Calculated properties

o-HfO2 (space group Pca2_1), Mg-Ta pair (Mg_Hf–Ta_Hf); HSE06; charge-state transition level (−/2−) referenced to the VBM 5.00 eV; charge-state transition level (−/2−) under the CBM 1.08 eV
perovskite BaZrS3 (space group Pnma), antisite Zr on the Ba sublattice (Zr_Ba); r2SCAN+rVV10 with HSE06 band edges (remark: further charges may be stable); charge-state transition level (2+/+) referenced to the VBM 1.80 eV; charge-state transition level (2+/+) under the CBM 0.00 eV; charge-state transition level (+/0) referenced to the VBM 1.81 eV; charge-state transition level (+/0) under the CBM 0.00 eV